Simulation summary

Calculations on fluorite-type PtAl2 in Fm-3m (-2% biaxial strain in the (001) plane) with PBEsol+SOC yield a D(E) averaged from about 0.2 eV below to about 0.2 eV above E<sub>F</sub> of 0.390 states/eV per atom and a Fermi-surface average of v<sub>F</sub> of 9.368 10⁵ m/s.